First-principles data

## monoclinic RuTl2Cl2Br4 in C2/m, ε_biax = -1.5% in the (010) plane
PBEsol+DMFT results
largest local d moment surviving at long times in the paramagnet: 1.695 μB
largest equal-time local magnetic moment of any d shell: 2.103 μB

## orthorhombic Pd2SrAsP3 in Imm2
PBEsol+DMFT results
largest local d moment surviving at long times in the paramagnet: 0.000 μB
largest equal-time local magnetic moment of any d shell: 0.712 μB
quasiparticle mass enhancement 1/Z: 1.018

## rhombohedral MoTi3Se6 in R-3, lattice fixed to that of Zr3MoSe6
PBEsol+DMFT results
largest local d moment surviving at long times in the paramagnet: 1.866 μB
largest equal-time local magnetic moment of any d shell: 2.385 μB

## rhombohedral technetium(VI) fluoride in R-3, at 1 GPa
PBEsol+DMFT results
largest local d moment surviving at long times in the paramagnet: 0.853 μB
largest equal-time local magnetic moment of any d shell: 1.645 μB

## tetragonal CdGaFe6 in P4/mmm
PBEsol+DMFT results
largest local d moment surviving at long times in the paramagnet: 2.197 μB
largest equal-time local magnetic moment of any d shell: 2.528 μB

## Ga2RuIr in Fm-3m
PBEsol+DMFT results
largest local d moment surviving at long times in the paramagnet: 0.035 μB
largest equal-time local magnetic moment of any d shell: 1.420 μB
quasiparticle mass enhancement 1/Z: 1.087

## SrNiIrSn2 in P4/nmm
PBEsol+DMFT results
largest local d moment surviving at long times in the paramagnet: 0.059 μB
largest equal-time local magnetic moment of any d shell: 0.914 μB
quasiparticle mass enhancement 1/Z: 1.097

## tetragonal Mn2PdCu3Fe6 in P4/mmm
PBEsol+DMFT results
largest local d moment surviving at long times in the paramagnet: 2.360 μB
largest equal-time local magnetic moment of any d shell: 2.653 μB

## tetragonal Hf2FeSi2 in P4/mbm
PBEsol+DMFT results
largest local d moment surviving at long times in the paramagnet: 0.509 μB
largest equal-time local magnetic moment of any d shell: 1.780 μB
quasiparticle mass enhancement 1/Z: 1.592

## orthorhombic TiAg2S3 in Cmc2_1
PBEsol+DMFT results
largest local d moment surviving at long times in the paramagnet: 0.000 μB
largest equal-time local magnetic moment of any d shell: 1.486 μB

## orthorhombic Al6W2Ti in C222, at 9 GPa
PBEsol+DMFT results
largest local d moment surviving at long times in the paramagnet: 0.335 μB
largest equal-time local magnetic moment of any d shell: 1.674 μB
quasiparticle mass enhancement 1/Z: 1.114

## AlTi2N MAX phase, -1.6% uniaxial deformation along [0001]
PBEsol+DMFT results
largest local d moment surviving at long times in the paramagnet: 0.093 μB
largest equal-time local magnetic moment of any d shell: 1.554 μB
quasiparticle mass enhancement 1/Z: 1.163

## FePt3Co8 in P2/m
PBEsol+DMFT results
largest local d moment surviving at long times in the paramagnet: 2.254 μB
largest equal-time local magnetic moment of any d shell: 2.619 μB

## monoclinic Cr3Te4 in C2/m
PBEsol+DMFT results
largest local d moment surviving at long times in the paramagnet: 3.581 μB
largest equal-time local magnetic moment of any d shell: 3.780 μB

## cubic perovskite CuLaO3
PBEsol+DMFT results
largest local d moment surviving at long times in the paramagnet: 0.093 μB
largest equal-time local magnetic moment of any d shell: 0.939 μB
quasiparticle mass enhancement 1/Z: 1.291

## orthorhombic Ga2Al2Co2Mn in Fmm2
PBEsol+DMFT results
largest local d moment surviving at long times in the paramagnet: 1.615 μB
largest equal-time local magnetic moment of any d shell: 2.389 μB
quasiparticle mass enhancement 1/Z: 2.869

## tetragonal In5Co4Mn in P4/mmm
PBEsol+DMFT results
largest local d moment surviving at long times in the paramagnet: 3.128 μB
largest equal-time local magnetic moment of any d shell: 3.352 μB

## trigonal Fe6CN2 in P-31m, at 5 GPa
PBEsol+DMFT results
largest local d moment surviving at long times in the paramagnet: 0.909 μB
largest equal-time local magnetic moment of any d shell: 1.994 μB
quasiparticle mass enhancement 1/Z: 2.316

## TiWSi4 in P4/nmm
PBEsol+DMFT results
largest local d moment surviving at long times in the paramagnet: 0.137 μB
largest equal-time local magnetic moment of any d shell: 1.636 μB
quasiparticle mass enhancement 1/Z: 1.092

## Ti2Co3Zn in P-3m1, on the lattice of Mn2Co3Zn
PBEsol+DMFT results
largest local d moment surviving at long times in the paramagnet: 0.316 μB
largest equal-time local magnetic moment of any d shell: 1.623 μB
quasiparticle mass enhancement 1/Z: 1.444

## Mn5Ga in Cmmm, +1% biaxial strain in the (001) plane, other dimensions held
PBEsol+DMFT results
largest local d moment surviving at long times in the paramagnet: 2.879 μB
largest equal-time local magnetic moment of any d shell: 3.198 μB

## hexagonal CoTi3Hf3SeS in P-6
PBEsol+DMFT results
largest local d moment surviving at long times in the paramagnet: 0.131 μB
largest equal-time local magnetic moment of any d shell: 1.615 μB
quasiparticle mass enhancement 1/Z: 1.144

## tetragonal Al2Co5Ti3 in P4/mmm, ε_biax = -1.2% in the (001) plane
PBEsol+DMFT results
largest local d moment surviving at long times in the paramagnet: 0.523 μB
largest equal-time local magnetic moment of any d shell: 1.607 μB
quasiparticle mass enhancement 1/Z: 1.599

## MnFeZn4 in Immm, +1.12% shear strain between [100] and [001]
PBEsol+DMFT results
largest local d moment surviving at long times in the paramagnet: 3.077 μB
largest equal-time local magnetic moment of any d shell: 3.284 μB